DFT results

## GeMoSi (1 1 0) surface (P4/mmm, tetragonal), d_slab = 6.9 Å
r2SCAN results
surface energy per unit area: 2.04 J m⁻²

## AgY₅ (1 1 0) surface (P4/mmm, tetragonal), d_slab = 10.0 Å
HISS results
remark: doubtful: it includes the strain energy of another functional's geometry
surface energy per unit area: 0.93 J m⁻²

## Ir3Zn (I4/mmm), (100) surface, 9.6 Å film
vdW-DF3-opt2 results
remark: doubtful: it includes the strain energy of another functional's geometry
surface energy per unit area: 2.80 J m⁻²

## Ca₂Cl₅Rb (1 0 0) surface (Immm, orthorhombic), d_slab = 8.4 Å
r2SCAN results
surface energy per unit area: 0.26 J m⁻²

## Al₅MgSc₄ (1 0 1) surface (P4/mmm, tetragonal), d_slab = 9.3 Å
PBEsol results
surface energy per unit area: 1.50 J m⁻²

## Au₃Sb₂ (11-20) surface (R-3m, rhombohedral), d_slab = 4.0 Å
LDA results
remark: doubtful: it includes the strain energy of another functional's geometry
surface energy per unit area: 0.91 J m⁻²

## SeTe₂Zn₃ (10-10) surface (P6₃mc, hexagonal), d_slab = 3.6 Å
r2SCAN results
surface energy per unit area: 0.25 J m⁻²

## Al₂NiPd₆ (0 0 1) surface (Fmmm, orthorhombic), d_slab = 12.0 Å
PET-OMat-S (machine-learned potential) results
surface energy per unit area: 1.42 J m⁻²

## As₂S₆Sn₃ (10-11) surface (P-3, trigonal), d_slab = 8.8 Å
r2SCAN results
surface energy per unit area: 0.06 J m⁻²

## SrPd2Au4 (I4/mmm), (100) surface, 7.0 Å film
HSE06 results
remark: doubtful: it includes the strain energy of another functional's geometry
surface energy per unit area: 0.90 J m⁻²

## L12 Cu₃Zn (1 1 1) surface, d_slab = 4.2 Å
LDA results
remark: doubtful: it includes the strain energy of another functional's geometry
surface energy per unit area: 1.59 J m⁻²

## AlCoIrMg (1 1 0) surface (F-43m, cubic), d_slab = 16.8 Å
PBEsol results
surface energy per unit area: 2.11 J m⁻²

## Y2Co2Zn (Immm), (100) surface, 8.1 Å film
PET-OMat-S (machine-learned potential) results
surface energy per unit area: 1.23 J m⁻²

## Ru4CoAl5 (P4/mmm), (110) surface, 4.2 Å film
r²SCAN+rVV10 results
remark: doubtful: it includes the strain energy of another functional's geometry
surface energy per unit area: 2.71 J m⁻²

## Co₃Ni₆Pd (0 1 0) surface (P2₁/m, monoclinic), d_slab = 3.5 Å
PBEsol results
surface energy per unit area: 2.55 J m⁻²

## C₃Ti₂W₂ (1 1 0) surface (C2/m, monoclinic), d_slab = 8.7 Å
MACE-MPA-0 (machine-learned potential) results
surface energy per unit area: 3.08 J m⁻²

## Cd₄S₅Zn (11-20) surface (R3m, rhombohedral), d_slab = 6.1 Å
HSE06 results
surface energy per unit area: 0.42 J m⁻²

## Ba2SrAg (Pnma), (100) surface, 8.5 Å film
vdW-DF-cx results
remark: doubtful: it includes the strain energy of another functional's geometry
surface energy per unit area: 0.73 J m⁻²

## AgCu₃Ti₂ (11-20) surface (P3m1, trigonal), d_slab = 8.1 Å
PBEsol results
surface energy per unit area: 1.47 J m⁻²

## AuPd₂Sn₄ (10-11) surface (R-3m, rhombohedral), d_slab = 11.2 Å
r2SCAN results
surface energy per unit area: 0.65 J m⁻²

## FLaO₃Se (0 0 1) surface (P2₁/m, monoclinic), d_slab = 6.7 Å
r²SCAN+D3(BJ)-ATM results
surface energy per unit area: 0.53 J m⁻²

## O₄SiTi (1 0 0) surface (P-42₁m, tetragonal), d_slab = 10.9 Å
r2SCAN results
surface energy per unit area: 0.91 J m⁻²

## CaGa₂NiRu (1 0 0) surface (I-4m2, tetragonal), d_slab = 6.2 Å
vdW-DF2 results
remark: doubtful: it includes the strain energy of another functional's geometry
surface energy per unit area: 1.19 J m⁻²

## As₂Ta (0 1 0) surface (C2/m, monoclinic), d_slab = 10.1 Å
MS0 results
remark: doubtful: it includes the strain energy of another functional's geometry
surface energy per unit area: 1.78 J m⁻²